First-principles data

compound & space group & case & method & remark & result & observed \\
\hline
WV$_2$C$_2$ & R$\bar{3}$m, no. 166 & - & optB86b-vdW & - & theoretical bandgap 0.00 eV & - \\
SiC & Cmmm, no. 65 & at a pressure of 3 GPa & rev-vdW-DF2 & - & theoretical bandgap 0.00 eV & SiC (hexagonal, P63mc) at ambient pressure: band gap 3.0 eV (300 K) \\
PtCoO$_2$ & R$\bar{3}$m, no. 166 & - & r²SCAN & without LO-TO splitting & highest optical phonon frequency at Γ 731 cm⁻¹ & highest zone-centre phonon 728 cm⁻¹ (delafossite, A1g, highest of Raman-active modes only, Raman scattering) \\
MgPb$_2$S$_2$Se & I4/mmm, no. 139 & - & HSE & - & theoretical minimum vertical band gap 1.683 eV & - \\
In$_2$AlGa$_3$P$_6$ & P1, no. 1 & - & GGA-PBEsol & - & static dielectric constant κ 12.9 & - \\
In$_6$N$_4$PAs & P3m1, no. 156 & - & GGA-PBEsol & - & formation energy per atom 0.09 eV per atom & - \\
Ag$_2$Ga$_2$GeO$_6$ & C2/m, no. 12 & at a pressure of 6 GPa & HSE & - & volume per atom 12.0 Å³ per atom & - \\
MgCd$_4$Se$_2$Te$_3$ & R3m, no. 160 & - & vdW-DF2 & - & formation energy per atom -0.63 eV per atom & - \\
Y$_2$HfAs$_3$ & P$\bar{3}$m1, no. 164 & - & rev-vdW-DF2 & - & volume per atom 22.7 Å³ per atom & - \\
AgAl5 & P-62m & - & GGA-PBEsol & - & volume per atom 16.5 Å³ per atom & - \\
Ba$_2$Ag$_2$S$_2$Se & C2/m, no. 12 & +3% isotropic strain within the (001) plane & HSE & - & theoretical bandgap 1.97 eV & - \\
Mg$_2$Zn$_2$TeS$_3$ & Cm, no. 8 & - & GGA-PBEsol & - & average electron effective mass 0.19 mₑ & - \\